Relaxed structures from a DFT study of a Ge vacancy near the interface of SiO2 on Si0.5Ge0.5(001) strained to Si

They can include metastable forms and reference structures, such as a clean host or a free molecule. Learned potentials proposed many of the starting structures, and made any amorphous part.

A periodic cell (Ge43H6O69Si89, charge -1, net moment 1 μB), relaxed in r2SCAN:
207
Lattice="10.8886 0 0 0 10.8886 0 0.5626 0.159 30.5215" pbc="T T T"
O 2.877 8.173 0.143
H 2.268 2.415 0.253
O 8.322 2.65 0.269
Si 7.673 7.571 0.524
Si 4.62 3.916 0.601
Si 1.84 6.981 0.621
Si 3.946 9.339 0.622
Si 1.414 1.374 0.83
Si 9.377 9.175 0.775
Si 7.276 1.507 0.872
Si 9.183 3.871 0.961
Si 3.111 5.267 1.774
Ge 5.742 8.248 1.793
Si 7.84 5.656 1.917
Ge 0.216 8.051 2.034
Si 2.801 10.821 2.084
Ge 10.901 2.736 2.187
Si 8.381 10.803 2.159
Ge 5.906 2.839 2.343
Si 5.418 5.985 2.61
Si 1.6 4.137 3.344
Ge 4.222 1.385 3.384
Ge 9.498 6.725 3.389
Si 1.652 9.314 3.503
Si 6.888 9.546 3.464
Ge 9.649 1.28 3.621
Si 8.117 2.767 4.698
Si 2.849 2.766 4.779
Ge 0.089 5.379 4.783
Si 8.251 8.202 4.82
Ge 4.905 6.104 4.91
Ge 0.218 10.716 4.904
Ge 5.487 10.847 4.881
Si 3.053 7.945 4.972
Si 9.519 4.023 6.138
Ge 1.506 1.385 6.219
Ge 6.909 1.403 6.214
Si 4.086 4.203 6.177
Ge 6.836 6.873 6.215
Ge 1.426 6.787 6.263
Si 4.132 9.523 6.321
Si 9.57 9.514 6.264
Si 8.202 5.401 7.544
Ge 5.521 2.844 7.571
Ge 10.938 2.754 7.607
Si 8.225 10.891 7.639
Si 2.732 5.395 7.684
Ge 10.947 8.191 7.666
Ge 5.557 8.261 7.735
Si 2.79 10.895 7.659
Ge 4.133 1.433 8.995
Si 6.919 4.106 9.031
Ge 9.536 6.765 9.001
Ge 9.573 1.363 9.056
Si 1.431 4.052 9.071
Ge 4.119 6.809 9.054
Si 1.452 9.542 9.052
Si 6.921 9.594 9.111
Ge 5.489 0.061 10.448
Ge 10.931 5.391 10.44
Si 8.241 8.171 10.417
Si 2.809 2.754 10.457
Si 8.236 2.766 10.459
Ge 5.531 5.418 10.458
Si 2.789 8.217 10.457
Ge 10.958 10.853 10.476
Ge 1.462 6.782 11.831
Si 9.541 9.484 11.828
Si 4.109 9.596 11.845
Ge 1.498 1.355 11.861
Ge 6.856 1.426 11.888
Si 4.154 4.079 11.869
Si 9.585 4.075 11.885
Ge 6.931 6.814 11.869
Si 2.841 5.423 13.247
Ge 10.902 8.118 13.215
Ge 5.521 8.261 13.194
Si 8.156 10.81 13.178
Ge 11.001 2.733 13.26
Si 8.266 5.418 13.292
Si 2.801 10.888 13.329
Ge 5.494 2.803 13.383
Ge 9.543 1.25 14.509
Si 1.531 4.078 14.647
Ge 4.204 6.861 14.617
Si 1.4 9.44 14.562
Si 6.851 9.541 14.678
Ge 4.113 1.39 14.831
Si 6.954 4.148 14.752
Ge 9.578 6.78 14.758
Si 10.876 10.718 15.863
Si 8.307 2.655 15.976
Si 2.745 8.166 15.973
Ge 11.066 5.383 16.088
Ge 5.754 5.714 16.117
Si 8.208 8.236 16.086
Si 2.967 2.998 16.21
Ge 5.552 10.878 16.196
O 1.032 0.882 16.567
Si 10.021 3.604 17.244
Si 7.256 1.156 17.433
Si 4.178 4.598 17.354
Si 1.775 6.57 17.385
Si 3.922 9.579 17.385
Si 9.384 9.748 17.377
Si 0.752 2.002 17.703
O 2.243 2.657 17.706
Ge 6.897 7.165 17.777
O 3.012 5.626 17.914
O 8.358 10.924 17.929
H 3.01 10.523 18.092
O 4.962 3.963 18.637
H 9.612 3.987 18.608
O 6.751 1.99 18.748
O 1.063 7.201 18.709
O 9.944 8.954 18.708
Si 5.291 8.51 18.903
O 11.176 1.202 19.032
Si 6.267 3.394 19.393
O 7.498 4.46 19.426
Si 10.594 7.657 19.444
O 9.555 6.399 19.47
Si 7.972 6.011 19.659
O 5.902 9.802 19.74
O 4.739 7.477 20.07
Si 10.914 1.207 20.619
O 5.798 3.112 20.9
O 11.023 8.11 20.937
O 9.328 1.135 20.993
O 0.67 2.565 21.181
Si 5.638 10.353 21.242
O 0.714 10.747 21.211
O 4.669 0.751 21.313
O 7.725 6.294 21.256
O 3.245 2.895 21.626
Si 4.56 7.616 21.68
Si 4.724 2.3 21.785
O 7.057 10.802 21.841
O 1.588 4.914 21.94
Si 10.966 9.417 21.887
O 3.043 7.2 22.047
Si 8.6 0.216 22.127
Si 1.756 3.296 22.117
O 4.925 9.151 22.077
O 9.399 9.7 22.199
O 5.518 6.624 22.515
Si 7.026 6.08 22.709
Si 2.319 6.015 22.874
O 7.005 4.525 23.188
O 0.889 9.146 23.249
O 5.277 2.455 23.298
O 8.698 0.972 23.537
O 1.421 2.779 23.611
O 3.42 5.169 23.706
O 1.307 6.653 23.947
O 7.738 6.954 23.874
Si 6.23 3.458 24.147
H 1.789 3.195 24.393
Si 0.711 8.07 24.441
O 10.04 7.851 24.696
Si 8.155 1.208 25.032
O 7.24 2.546 25.017
O 5.319 4.289 25.189
Si 3.951 5.134 25.226
Si 8.656 7.223 25.183
O 7.317 10.79 25.531
O 4.224 6.63 25.753
O 1.435 8.589 25.766
O 9.463 1.477 25.935
O 8.896 5.81 25.946
O 2.781 4.411 26.08
O 8.031 8.312 26.21
H 3.024 10.495 26.242
O 5.543 8.852 26.319
Si 7.008 9.53 26.518
O 0.93 2.647 26.619
Si 4.657 7.639 26.948
Si 2.276 9.409 26.883
Si 10.297 2.249 27.076
Si 2.146 3.509 27.263
O 9.514 3.627 27.419
Si 9.144 5.208 27.432
O 3.322 8.337 27.548
O 3.317 2.556 27.83
O 5.5 4.073 27.858
O 5.478 6.747 28.036
O 1.248 10.037 27.956
O 7.099 10.079 28.043
O 5.594 1.339 28.083
O 10.402 6.022 28.086
O 10.434 1.212 28.305
O 7.769 5.399 28.255
Si 4.813 2.712 28.436
O 1.589 4.423 28.462
Si 6.187 5.375 28.568
Si 6.255 0.178 29.024
Si 11.282 10.911 29.017
Si 0.604 5.491 29.182
H 7.953 7.56 29.597
O 1.562 6.635 29.803
O 10.272 9.922 29.787
O 5.091 10.222 29.779
O 4.811 2.883 30.039
O 1.39 0.686 30.079
O 7.232 0.89 30.078
O 5.971 5.207 30.164
O 10.614 4.778 30.317

A periodic cell (Ge43H6O69Si89, charge -2), relaxed in r2SCAN:
207
Lattice="10.8886 0 0 0 10.8886 0 0.5626 0.159 30.5215" pbc="T T T"
O 2.888 8.128 0.197
H 2.057 2.534 0.266
O 8.342 2.621 0.256
Si 4.477 3.881 0.583
Si 7.631 7.601 0.566
Si 1.815 6.981 0.712
Si 3.946 9.288 0.718
Si 7.218 1.542 0.835
Si 9.32 9.223 0.813
Si 1.358 1.391 0.865
Si 9.262 3.832 0.896
Si 7.963 5.63 1.828
Si 3.053 5.237 1.883
Ge 5.727 8.171 1.943
Ge 0.185 8.133 2.049
Si 2.77 10.852 2.084
Si 8.281 10.856 2.193
Ge 10.848 2.718 2.266
Ge 5.843 2.885 2.253
Ge 5.532 5.768 2.741
Ge 4.24 1.375 3.352
Si 1.582 4.088 3.408
Ge 9.543 6.711 3.368
Si 1.482 9.503 3.513
Si 6.89 9.523 3.525
Ge 9.373 1.49 3.687
Si 2.973 8.054 4.657
Si 2.897 2.722 4.802
Ge 0.111 5.38 4.816
Si 8.283 8.146 4.832
Si 6.081 4.888 4.913
Ge 5.494 10.856 4.894
Ge 10.924 10.879 4.895
Si 7.909 3.054 4.952
Ge 1.559 6.826 6.147
Ge 1.531 1.346 6.222
Si 4.274 4.049 6.197
Ge 6.958 6.704 6.22
Si 4.091 9.441 6.196
Ge 6.9 1.367 6.299
Si 9.597 4.06 6.262
Si 9.599 9.471 6.273
Ge 11.02 2.718 7.638
Si 2.873 5.407 7.564
Ge 0.151 8.139 7.631
Ge 5.546 8.155 7.591
Si 2.828 10.812 7.63
Si 8.268 10.837 7.65
Ge 5.521 2.712 7.73
Si 8.333 5.422 7.689
Si 1.549 4.063 9.006
Ge 4.175 6.777 9.041
Si 1.493 9.499 9.049
Si 6.919 9.496 9.031
Ge 4.12 1.312 9.068
Ge 9.618 1.329 9.062
Si 6.972 4.068 9.063
Ge 9.661 6.78 9.081
Ge 11.05 5.359 10.447
Si 8.277 8.161 10.414
Ge 5.532 10.843 10.449
Si 2.846 2.733 10.46
Si 8.291 2.731 10.478
Ge 5.578 5.392 10.465
Si 2.841 8.18 10.451
Ge 11.004 10.82 10.476
Si 9.575 9.469 11.83
Ge 1.531 1.337 11.865
Ge 6.898 1.367 11.87
Si 9.661 4.047 11.876
Si 4.201 4.05 11.871
Ge 1.538 6.751 11.855
Ge 6.982 6.79 11.87
Si 4.152 9.539 11.867
Ge 10.945 8.093 13.206
Ge 5.57 8.219 13.213
Si 8.202 10.787 13.191
Ge 11.046 2.707 13.278
Si 2.902 5.39 13.271
Si 8.329 5.392 13.281
Si 2.846 10.866 13.325
Ge 5.545 2.764 13.369
Ge 9.584 1.23 14.521
Ge 4.256 6.828 14.64
Si 1.439 9.42 14.558
Si 1.577 4.052 14.662
Si 7.008 4.119 14.737
Si 6.896 9.516 14.684
Ge 4.157 1.371 14.83
Ge 9.629 6.758 14.758
Si 10.92 10.697 15.868
Si 8.352 2.638 15.982
Si 2.784 8.146 15.974
Ge 11.114 5.367 16.099
Ge 5.811 5.681 16.123
Si 8.258 8.214 16.085
Si 3.011 2.973 16.224
Ge 5.599 10.863 16.195
O 1.075 0.853 16.588
Si 10.066 3.588 17.251
Si 7.302 1.139 17.436
Si 4.226 4.577 17.36
Si 1.822 6.554 17.398
Si 3.964 9.566 17.375
Si 9.428 9.729 17.377
Si 0.793 1.983 17.713
O 2.287 2.631 17.722
Ge 6.945 7.15 17.777
O 3.063 5.611 17.922
O 8.401 10.903 17.936
H 3.059 10.506 18.097
O 5.007 3.946 18.649
H 9.659 3.966 18.619
O 1.113 7.182 18.729
O 9.991 8.938 18.712
O 6.804 1.978 18.754
Si 5.341 8.512 18.887
O 11.207 1.19 19.047
Si 6.319 3.382 19.395
O 7.545 4.454 19.439
O 9.6 6.388 19.487
Si 10.64 7.645 19.453
Si 8.013 6.009 19.662
O 5.934 9.813 19.729
O 4.789 7.483 20.057
Si 10.933 1.213 20.631
O 5.849 3.099 20.902
O 11.056 8.112 20.948
O 9.347 1.149 21.01
O 0.681 2.579 21.183
Si 5.654 10.373 21.224
O 0.726 10.755 21.239
O 4.674 0.764 21.297
O 7.755 6.306 21.257
O 3.264 2.929 21.544
Si 4.588 7.636 21.66
Si 4.731 2.317 21.758
O 7.064 10.834 21.834
O 1.6 4.946 21.89
Si 10.971 9.418 21.897
O 3.06 7.238 22.001
Si 8.61 0.222 22.131
Si 1.788 3.329 22.079
O 4.944 9.171 22.06
O 9.396 9.696 22.178
O 5.543 6.65 22.506
Si 7.043 6.086 22.703
Si 2.341 6.045 22.821
O 7.015 4.522 23.151
O 5.237 2.492 23.286
O 0.866 9.153 23.275
O 8.708 0.948 23.557
O 1.505 2.828 23.586
O 3.47 5.199 23.61
O 1.349 6.666 23.924
O 7.746 6.936 23.888
Si 6.223 3.477 24.121
H 1.901 3.263 24.347
Si 0.715 8.056 24.454
O 10.052 7.787 24.708
Si 8.121 1.202 25.036
O 7.214 2.544 24.982
Si 3.941 5.141 25.15
O 5.344 4.354 25.153
Si 8.648 7.214 25.21
O 7.259 10.795 25.519
O 4.12 6.627 25.733
O 1.42 8.58 25.785
O 2.758 4.322 25.888
O 9.403 1.482 25.967
O 8.85 5.821 26.012
O 8.031 8.345 26.189
O 5.521 8.806 26.276
H 2.974 10.507 26.272
Si 6.964 9.525 26.505
O 0.854 2.692 26.595
Si 4.615 7.616 26.926
Si 2.244 9.409 26.915
Si 10.248 2.265 27.097
Si 2.117 3.537 27.155
O 9.46 3.635 27.452
Si 9.096 5.216 27.503
O 3.31 8.344 27.557
O 3.255 2.552 27.725
O 5.489 4.002 27.83
O 5.435 6.692 27.974
O 1.21 10.017 27.99
O 7.03 10.063 28.027
O 5.463 1.268 28.107
O 10.347 6.035 28.164
O 10.43 1.22 28.305
O 1.676 4.602 28.268
O 7.713 5.383 28.315
Si 4.723 2.676 28.407
Si 6.116 5.326 28.565
Si 6.209 0.152 29.046
Si 11.249 10.916 29.047
Si 0.642 5.483 29.16
H 7.871 7.641 29.639
O 10.212 9.957 29.81
O 1.533 6.613 29.89
O 5.134 10.159 29.877
O 7.229 0.935 30.001
O 4.611 2.889 29.989
O 1.36 0.686 30.104
O 5.813 5.188 30.139
O 10.772 4.526 30.19

A periodic cell (Ge43H6O69Si89, charge -1, net moment 1 μB), relaxed in r2SCAN:
207
Lattice="10.8886 0 0 0 10.8886 0 0.5626 0.159 30.5215" pbc="T T T"
O 8.509 2.565 0.15
O 2.842 8.166 0.194
Si 1.7 7.061 0.647
Si 4.515 4.17 0.681
Si 7.535 7.37 0.674
Si 3.943 9.301 0.687
Si 1.368 1.262 0.809
Si 7.293 1.642 0.788
Si 9.479 3.761 0.766
Si 9.155 9.151 0.774
Si 8.102 5.367 1.822
Si 2.842 5.344 1.908
Ge 5.645 8.147 1.96
Ge 0.093 8.164 2.007
Si 2.881 0.01 2.075
Si 8.217 10.848 2.15
Ge 0.046 2.621 2.226
Ge 6.127 3.301 2.207
Ge 4.393 1.527 3.277
Ge 9.55 6.637 3.341
Si 1.538 4.037 3.416
Ge 4.398 6.541 3.363
Si 1.508 9.508 3.415
Si 6.86 9.51 3.502
Ge 9.428 1.402 3.616
Si 5.884 4.966 4.725
Si 2.932 8.072 4.749
Si 2.933 2.713 4.773
Ge 0.1 5.339 4.811
Si 8.27 8.096 4.777
Si 8.015 2.939 4.949
Ge 10.968 10.814 4.895
Ge 5.515 10.902 4.852
Ge 6.942 6.638 6.14
Ge 1.557 1.329 6.187
Si 4.282 4.028 6.191
Ge 1.547 6.741 6.172
Si 9.598 9.413 6.234
Si 4.165 9.469 6.196
Ge 6.951 1.322 6.302
Si 9.622 4.014 6.263
Ge 0.163 2.679 7.636
Si 2.898 5.364 7.585
Si 8.313 5.373 7.643
Ge 0.158 8.116 7.615
Ge 5.581 8.113 7.566
Si 2.832 10.792 7.614
Si 8.301 10.782 7.65
Ge 5.557 2.69 7.698
Ge 4.153 1.286 9.035
Si 1.566 4.024 9.015
Ge 9.66 6.734 9.036
Ge 4.196 6.76 9.031
Si 1.507 9.473 9.036
Si 6.947 9.45 9.024
Ge 9.642 1.292 9.052
Si 6.983 4.038 9.056
Si 2.876 2.692 10.449
Ge 11.054 5.331 10.43
Si 8.304 8.118 10.402
Si 2.857 8.156 10.441
Ge 5.554 10.812 10.428
Si 8.31 2.7 10.464
Ge 5.598 5.371 10.457
Ge 11.027 10.792 10.473
Ge 1.546 6.727 11.838
Si 9.597 9.436 11.818
Ge 1.558 1.307 11.859
Ge 6.915 1.339 11.855
Si 4.222 4.023 11.859
Si 9.676 4.018 11.868
Ge 7.006 6.76 11.865
Si 4.173 9.515 11.854
Ge 10.966 8.069 13.205
Ge 5.593 8.196 13.201
Si 8.222 10.759 13.174
Ge 11.072 2.683 13.265
Si 2.917 5.365 13.253
Si 8.351 5.365 13.278
Si 2.873 10.841 13.32
Ge 5.569 2.742 13.36
Ge 9.606 1.204 14.501
Ge 4.276 6.802 14.625
Si 1.464 9.397 14.554
Si 1.598 4.032 14.654
Si 7.028 4.099 14.735
Si 6.917 9.497 14.675
Ge 4.18 1.351 14.821
Ge 9.646 6.734 14.756
Si 10.941 10.679 15.858
Si 8.381 2.615 15.964
Si 2.813 8.124 15.968
Ge 11.137 5.346 16.093
Ge 5.83 5.667 16.122
Si 8.273 8.195 16.081
Si 3.035 2.955 16.216
Ge 5.625 10.848 16.187
O 1.086 0.842 16.578
Si 10.085 3.567 17.244
Si 7.329 1.129 17.428
Si 4.25 4.557 17.361
Si 1.845 6.536 17.393
Si 3.983 9.558 17.367
Si 9.448 9.712 17.367
Si 0.814 1.965 17.714
O 2.309 2.613 17.709
Ge 6.952 7.152 17.782
O 3.084 5.589 17.914
O 8.424 10.888 17.923
H 3.063 10.507 18.055
O 5.034 3.934 18.65
H 9.653 3.952 18.601
O 6.842 1.982 18.737
O 1.136 7.169 18.718
O 10.017 8.924 18.696
Si 5.348 8.524 18.905
O 0.353 1.177 19.052
Si 6.349 3.376 19.398
O 7.564 4.459 19.45
Si 10.663 7.633 19.444
O 9.623 6.377 19.468
Si 8.035 6.014 19.662
O 5.938 9.826 19.747
O 4.782 7.496 20.066
Si 10.964 1.204 20.638
O 5.889 3.075 20.902
O 11.073 8.102 20.938
O 9.374 1.147 21.005
O 0.717 2.568 21.188
O 7.783 6.348 21.249
O 0.744 10.741 21.249
O 4.69 0.766 21.348
Si 5.672 10.378 21.252
O 3.303 2.948 21.546
Si 4.597 7.637 21.674
Si 4.763 2.328 21.777
O 1.623 4.938 21.918
Si 10.976 9.403 21.893
O 7.084 10.853 21.851
O 3.073 7.239 22.033
Si 8.636 0.225 22.13
Si 1.822 3.32 22.088
O 4.97 9.167 22.081
O 9.399 9.685 22.159
O 5.56 6.641 22.499
Si 7.073 6.112 22.695
Si 2.358 6.039 22.85
O 7.08 4.543 23.121
O 5.269 2.544 23.303
O 0.839 9.124 23.284
O 8.774 0.949 23.558
O 1.555 2.8 23.592
O 3.499 5.204 23.636
O 7.746 6.967 23.897
O 1.354 6.651 23.951
Si 6.287 3.52 24.111
H 2.039 3.176 24.335
Si 0.703 8.037 24.471
O 10.051 7.757 24.78
Si 8.16 1.222 25.022
O 7.284 2.583 24.962
O 5.451 4.431 25.154
Si 3.995 5.119 25.165
Si 8.614 7.236 25.243
O 7.25 10.834 25.471
O 4.069 6.602 25.792
O 1.42 8.592 25.785
O 2.899 4.142 25.855
O 9.413 1.468 26.007
O 8.76 5.841 26.064
O 7.992 8.392 26.2
O 5.479 8.867 26.207
H 2.853 10.597 26.348
Si 6.921 9.586 26.466
O 0.845 2.712 26.664
Si 4.589 7.681 26.892
Si 2.183 9.432 26.939
Si 10.239 2.262 27.145
Si 2.106 3.597 27.156
O 9.434 3.634 27.481
Si 9.01 5.202 27.537
O 3.303 8.409 27.556
O 5.311 4.146 27.937
O 5.48 6.837 27.949
O 3.117 2.684 28.019
O 1.652 4.891 27.991
O 1.116 9.939 28.039
O 6.945 10.198 27.971
O 5.351 1.418 28.25
O 10.196 6.058 28.264
O 10.428 1.206 28.357
O 7.631 5.321 28.361
Si 4.623 2.822 28.602
Si 6.042 5.457 28.591
Si 6.159 0.246 29.05
Si 0.634 5.545 29.064
Si 11.118 10.811 29.082
O 9.999 9.843 29.744
O 1.456 6.71 29.816
H 7.713 7.475 29.761
O 5.135 10.179 29.866
O 7.179 1.017 30.028
O 11.037 4.386 30.066
O 4.649 3.08 30.198
O 5.708 5.471 30.173
O 1.158 0.412 30.294
H 2.557 2.459 30.507

A periodic cell (Ge43H6O69Si89, charge +2), relaxed in HSE06:
207
Lattice="10.8886 0 0 0 10.8886 0 0.5626 0.159 30.5215" pbc="T T T"
O 2.87 8.108 0.197
O 8.422 2.635 0.289
Si 1.333 1.136 0.631
Si 4.376 4.078 0.588
Si 1.657 7.075 0.578
Si 7.296 1.531 0.744
Si 9.055 9.069 0.733
Si 9.505 3.754 0.816
Si 3.988 9.141 0.81
Si 7.401 7.301 0.861
Si 2.667 5.246 1.757
Ge 0.077 8.212 1.937
Ge 5.732 2.803 2.03
Si 8.357 5.462 1.966
Si 2.859 10.856 1.985
Ge 0.175 2.588 2.124
Si 8.22 10.777 2.124
Ge 5.539 7.882 2.34
Ge 4.226 1.408 3.336
Si 1.466 9.566 3.344
Si 1.526 4.087 3.419
Si 7.001 4.218 3.414
Ge 9.683 6.803 3.431
Ge 9.606 1.275 3.505
Si 6.851 9.505 3.547
Ge 5.505 5.808 4.48
Si 2.93 2.809 4.776
Si 8.302 2.812 4.831
Ge 0.152 5.417 4.838
Si 8.344 8.236 4.831
Ge 5.537 0.051 4.87
Si 2.736 8.347 4.894
Ge 0.169 10.859 4.926
Si 4.224 4.31 6.044
Ge 1.571 1.446 6.209
Ge 6.962 1.449 6.229
Si 9.647 4.097 6.238
Ge 1.538 6.827 6.217
Ge 6.946 6.875 6.175
Si 4.173 9.59 6.247
Si 9.634 9.554 6.272
Ge 5.577 2.931 7.539
Si 2.833 0.045 7.646
Si 8.289 0.04 7.64
Si 8.277 5.444 7.581
Si 2.899 5.482 7.616
Ge 5.584 8.255 7.635
Ge 0.153 2.789 7.652
Ge 0.143 8.243 7.663
Ge 4.201 1.483 8.955
Si 1.562 4.132 9.015
Si 6.978 4.15 9.031
Ge 9.626 6.81 8.999
Si 1.527 9.583 9.05
Si 6.953 9.607 9.038
Ge 9.637 1.4 9.059
Ge 4.205 6.865 9.055
Ge 5.557 0.095 10.405
Si 2.888 2.811 10.43
Ge 11.037 5.437 10.42
Si 8.294 8.221 10.382
Si 8.295 2.805 10.456
Ge 5.605 5.466 10.461
Si 2.858 8.26 10.455
Ge 11.021 10.891 10.476
Ge 1.573 1.406 11.832
Si 9.664 4.12 11.85
Ge 1.535 6.828 11.833
Si 9.593 9.52 11.804
Si 4.175 9.646 11.822
Ge 6.914 1.456 11.868
Si 4.225 4.121 11.854
Ge 7.008 6.861 11.855
Ge 11.067 2.774 13.239
Si 2.911 5.459 13.24
Ge 10.952 8.159 13.207
Ge 5.582 8.306 13.173
Si 8.216 10.842 13.161
Si 8.345 5.459 13.269
Si 2.869 10.937 13.308
Ge 5.552 2.837 13.371
Ge 9.606 1.29 14.478
Si 1.465 9.49 14.537
Si 1.597 4.112 14.628
Ge 4.269 6.902 14.603
Si 7.022 4.19 14.722
Si 6.914 9.575 14.66
Ge 4.169 1.429 14.821
Ge 9.638 6.814 14.752
Si 10.929 10.755 15.845
Si 8.372 2.693 15.941
Si 2.802 8.209 15.952
Ge 11.129 5.409 16.066
Ge 5.819 5.756 16.095
Si 8.246 8.258 16.072
Si 3.003 3.024 16.215
Ge 5.611 10.91 16.171
O 1.064 0.914 16.568
Si 10.075 3.636 17.223
Si 4.231 4.632 17.334
Si 9.431 9.774 17.35
Si 7.315 1.197 17.401
Si 1.828 6.609 17.369
Si 3.979 9.623 17.363
Si 0.787 2.021 17.723
O 2.276 2.683 17.691
Ge 6.947 7.198 17.78
O 3.073 5.672 17.867
O 8.413 10.959 17.871
H 3.059 10.584 18.028
O 5.034 4.008 18.594
H 9.627 4.058 18.558
O 6.809 2.042 18.69
O 1.102 7.232 18.674
O 9.997 8.973 18.656
Si 5.338 8.569 18.9
O 11.19 1.226 19.039
Si 6.322 3.427 19.372
O 7.551 4.492 19.407
Si 10.642 7.692 19.426
O 9.6 6.439 19.451
Si 8.03 6.032 19.663
O 5.933 9.865 19.722
O 4.782 7.531 20.042
Si 10.921 1.251 20.636
O 5.83 3.124 20.858
O 11.068 8.165 20.904
O 9.34 1.194 21.026
O 0.672 2.628 21.14
O 7.77 6.316 21.246
Si 5.646 10.418 21.227
O 0.708 10.793 21.247
O 4.657 0.798 21.277
O 3.255 2.97 21.511
Si 4.714 2.351 21.728
Si 4.593 7.672 21.653
O 7.049 10.896 21.833
O 1.593 4.979 21.886
Si 10.944 9.449 21.878
Si 1.778 3.36 22.05
O 3.072 7.261 21.994
O 4.947 9.206 22.048
Si 8.6 0.242 22.124
O 9.361 9.706 22.111
O 5.563 6.691 22.482
Si 7.049 6.102 22.689
Si 2.348 6.07 22.808
O 7.004 4.544 23.148
O 5.224 2.53 23.255
O 0.775 9.154 23.282
O 1.493 2.831 23.545
O 8.729 0.897 23.587
O 3.483 5.212 23.584
O 1.38 6.696 23.931
O 7.765 6.937 23.877
Si 6.22 3.485 24.1
H 1.963 3.215 24.288
Si 0.693 8.055 24.457
O 10.066 7.709 24.814
Si 8.083 1.173 25.027
O 7.206 2.53 24.952
Si 3.922 5.083 25.116
O 5.35 4.345 25.167
Si 8.62 7.188 25.222
O 7.179 10.785 25.504
O 2.767 4.154 25.787
O 4.01 6.542 25.785
O 1.404 8.628 25.776
O 9.317 1.413 26.047
O 8.74 5.783 26.044
O 7.979 8.334 26.181
O 5.457 8.755 26.25
Si 6.891 9.499 26.451
H 2.851 10.583 26.48
O 0.788 2.633 26.674
Si 4.542 7.579 26.901
Si 2.166 9.384 26.973
Si 2.072 3.515 27.088
Si 10.182 2.19 27.15
O 9.408 3.576 27.521
Si 9.004 5.151 27.503
O 3.268 8.328 27.577
O 3.162 2.575 27.82
O 5.45 3.927 27.971
O 5.385 6.664 27.958
O 6.918 10.066 27.984
O 1.678 4.735 28.069
O 1.098 9.847 28.117
O 10.223 5.998 28.199
O 10.39 1.127 28.376
O 5.24 1.207 28.444
O 7.651 5.322 28.374
Si 4.586 2.681 28.558
Si 6.055 5.324 28.565
Si 0.632 5.492 29.019
Si 11.002 10.687 29.077
Si 6.211 10.974 29.105
O 9.852 9.697 29.688
O 1.449 6.68 29.771
O 7.306 0.933 29.942
H 7.487 7.284 29.995
H 2.415 2.127 30.075
O 4.378 3.056 30.131
O 10.98 4.438 30.111
O 5.413 9.971 30.122
O 5.721 5.317 30.168
O 0.887 0.224 30.446
